Simulation summary

[PBEsol] orthorhombic Fe5As (Cmmm, orthorhombic): formation energy per atom = -0.03 eV/atom
[HSE06] HgZnTe2 (P2): theoretical largest Eg near the Fermi energy = 0.951 eV, theoretical HOMO-LUMO energy gap ΔEHL = 0.951 eV
[PBEsol] monoclinic RuO2 (C2/m, monoclinic), chlorine on the oxygen site (site 1 of 3), substituted fraction x = 1/24: energy of substitution = 2.06 eV
[HSE06] WPd12 (Im-3), neutral Pd vacancy, 26-atom cell, W-rich (remark: doubtful: it includes the strain energy of another functional's geometry): formation energy = 1.32 eV
[r2SCAN+D3(BJ)] YPdBC (P4/nmm), (100) surface, 9.3 Å film: N(E) within ~0.2 eV of EF = 0.215 states/eV per atom
[HSE06] cubic Sr2PdAg (Fm-3m, cubic): N(E) within ~0.2 eV of EF = 0.441 states/eV per atom, Fermi velocity averaged over the Fermi surface = 7.187 10⁵ m/s
[r2SCAN+D4] orthorhombic SrCaHgP2(010) (Cmc21, orthorhombic), 8.3 Å thick: IP = 2.63 eV
[HSE06] monoclinic GaAlBAs3(010) (Cm, monoclinic), 9.4 Å thick: surface energy per unit area = 0.70 J/m2
[r2SCAN-L] Ba2ZnSi3 (Fmmm), Al substituting for Zn, 1 in 4 (remark: doubtful: it includes the strain energy of another functional's geometry): energy of substitution = 0.26 eV
[BLYP] cubic CrNi3Te4 (P-43m, cubic), neutral tellurium-site vacancy, 32-site supercell, all Δμ = 0 relative to the elemental phases (remark: doubtful: it includes the strain energy of another functional's geometry): formation energy = 0.91 eV
[PBEsol] tetragonal VW4O12 (I4/mmm, tetragonal), neutral native vanadium interstitial, cell size N_atoms = 34: N(E) within ~0.4 eV of EF = 0.499 states/eV per atom, spin polarization near the Fermi level = 49.54 %, total magnetic moment per cell = 7.466 Bohr magnetons, largest atomic spin magnetic moment = 2.058 Bohr magnetons
[r2SCAN] orthorhombic BaGa2Ge2(100) (Cmcm, orthorhombic), 8.8 Å thick: WF = 3.28 eV